{"compound": "CoGaGe", "space_group": "P4/nmm", "system": "(100) surface, 9.8 Å film", "method": "PBEsol", "work function [eV]": 4.83}
{"compound": "YZr2Ga", "space_group": "Cmcm", "system": "(1 1 0) facet, 8.3 Å slab", "method": "r2SCAN+SOC", "work function [eV]": 3.15}
{"compound": "Ti5Ru", "space_group": "P4/mmm", "system": "(110) surface, 6.4 Å film", "method": "r²SCAN", "work function [eV]": 4.17}
{"compound": "CoPtZn2", "space_group": "Fm-3m", "system": "(1 1 0) facet, 8.3 Å slab", "method": "HSE06", "work function [eV]": 4.58}